First-principles data

Crystal  Space group  Case  experimental value  Theory  Calculated widest gap near the Fermi level [eV]  Calculated gap between filled and empty levels [eV]  Net spin moment of the cell [μB]  Largest spin moment on one atom [μB]
HInO2  P213  neutral missing H atom, simulation box of 64 atoms  undoped HInO2 (phase not stated): band gap = 3.7 eV  PBE0  3.651  3.651  1  0.621